Calculated properties

crystal  symmetry  method  density [g/cm³]  energy above competing phases [meV/atom]  cohesive energy [eV/atom]
Bi2TeO6  Cmce  r²SCAN  8.82  8  3.91
RbAlCl4  Pnma  r²SCAN+rVV10  2.41  -99  3.74